Calculated properties

ordered Ge₀.₃₇₅Si₀.₆₂₅ (space group Cm, no. 8), uniaxial strain ∥ [100]: +1.5% by GGA-PBEsol -> energy relative to the unstrained cell 2.327 meV/atom, uniaxial stress, positive in tension 2.362 GPa
Bi2 Cl2 Ge1 Si1 (space group Pmm2, no. 25) by optB86b-vdW (remark: doubtful) -> density of states within about 0.2 eV of the Fermi level 0.332 states/eV per atom
Al2 Mo1 (space group P3̄m1, no. 164) by PET-OMAD-S (machine-learned potential) -> shear modulus (Hill average) 78.01 GPa, Young's modulus (Hill average) 200.5 GPa, elastic constant C11 262.6 GPa, elastic constant C12 119.3 GPa, elastic constant C13 62.91 GPa, elastic constant C33 388.5 GPa
Li7TaS6 (space group R3) by LDA (remark: doubtful) -> mean electron effective mass 0.66 electron masses
Ni1 Sb1 Sc1 (space group F4̄3m, no. 216), in the unit cell of YNiSb by GGA-PBEsol -> net magnetic moment 0.00 μB per atom
O5 Si1 Zn3 (space group P4/nmm, no. 129), +1% equibiaxial strain in (001) by PBE0@PBE -> computed band gap 4.12 eV
CsI (space group Fm-3m), +3% biaxial strain in the (001) plane by PBE+D3(BJ) -> lowest optical phonon at the zone centre (negative if imaginary) 50.05 cm⁻¹
ordered Sn₀.₂₅Si₀.₂₅Ge₀.₅ (space group Pm, no. 6), +3% [001]/[010] shear strain by GFN1-xTB (tight binding) -> energy relative to the unstrained cell 1.990 meV/atom, shear stress 0.836 GPa